{"formula": "RbAlO2", "sg": "Pbca", "xc": "HSE", "computed band-gap energy [eV]": 5.70}
{"formula": "Ni3CdN", "sg": "Pm-3m", "xc": "r²SCAN", "shear modulus of elasticity [GPa]": 74, "Young's modulus [GPa]": 198}